{"compound": "NaTlSe", "space_group": "Pnma", "method": "HSE06+D3", "formation energy [eV atom⁻¹]": -0.8}
{"compound": "CsPdCl3", "space_group": "Ibam", "method": "r2SCAN+rVV10", "formation energy [eV atom⁻¹]": -1.4}
{"compound": "CsTaN2", "space_group": "I-42d", "method": "r2SCAN+rVV10", "formation energy [eV atom⁻¹]": -1.2}
{"compound": "ThAsN", "space_group": "I4/mmm", "method": "r2SCAN", "formation energy [eV atom⁻¹]": -1.5}
{"compound": "Li2TiWO6", "space_group": "Pc", "method": "r2SCAN", "formation energy [eV atom⁻¹]": -2.7}
{"compound": "Cs2Hg3Sn2S8", "space_group": "P-1", "method": "r2SCAN+rVV10", "formation energy [eV atom⁻¹]": -0.7}
{"compound": "Ca2CdSb2", "space_group": "Cmc2_1", "method": "r2SCAN+rVV10", "formation energy [eV atom⁻¹]": -1.0}
{"compound": "ScIr2In", "space_group": "P4/mmm", "method": "PBEsol", "formation energy [eV atom⁻¹]": -0.6}
{"compound": "CsTiTcAs2", "space_group": "I-4m2", "method": "r2SCAN", "formation energy [eV atom⁻¹]": -0.6}
{"compound": "Tl2MgCl4", "space_group": "I4/mmm", "method": "r2SCAN+rVV10", "formation energy [eV atom⁻¹]": -1.6}
{"compound": "CaAg4Sb2", "space_group": "R-3m", "method": "r2SCAN", "formation energy [eV atom⁻¹]": -0.3}
{"compound": "Pb2CdF6", "space_group": "Immm", "method": "r2SCAN", "formation energy [eV atom⁻¹]": -2.5}